DFT results

PBEsol gives SnCdPAs (R3m, No. 160) a V/N of 26.8 Å³/atom.

PBEsol gives a neutral Y vacancy in D019 YAl3 (P63/mmc) (24-atom cell) a N(E) within ~0.4 eV of E_F of 0.420 states/eV per atom.